Simulation summary

## intermetallic FePtPdNi (Pmmm, No. 47), +1% uniaxial strain parallel to [001]
DFT (PBEsol) results
calculated electronic band gap: 0.00 eV